Calculated properties

Q: What does DFT (PBEsol) give for Bi2Sb2As3P (Cm)?
A: The energy of mixing ΔE_mix (reference states: BiSbAs2 and BiSbP2, both in space group Pm) is 6.050 meV atom⁻¹.

Task: estimate the PBEsol+D3(BJ) result for GaB4As5 (Imm2) (remark: doubtful: it includes the strain energy of another functional's geometry).
Answer: ΔH_f 0.02 eV/atom

Q: What does MACE-MPA-0 (machine-learned potential) give for zinc substituting for arsenic (3-fold site) in Ca3Cu2Mn2As4 (P-3m1) (1-in-12 replacement)?
A: The energy of substitution is 2.31 eV.

Q: What does hybrid DFT (HSE06) give for BaNiGe (Pnma) (remark: doubtful: it includes the strain energy of another functional's geometry)?
A: The ΔH_f is -0.52 eV/atom.

Task: estimate the PET-MAD-S 1.6 (machine-learned potential) result for ordered Sr0.5Ca0.5Ag2Al2 (Imma).
Answer: V/N 21.4 Å^3/atom

Q: What does HISS give for the (11-20) surface plane of Ag6Cu (R-3m) (t_film = 5.7 Å)?
A: The calculated band gap is 0.00 eV.

Q: What does hybrid DFT (HSE06) give for a neutral Sr vacancy (12-fold site) in Sr6RhGa2 (P31m) (27-atom cell, from the pure elements) (remark: doubtful: it includes the strain energy of another functional's geometry)?
A: The formation energy E_f is 1.21 eV.

Task: estimate the vdW-DF2 result for the (001) surface of MnCo2 (Cmcm) (5.8 Å film) (remark: doubtful).
Answer: work function 5.36 eV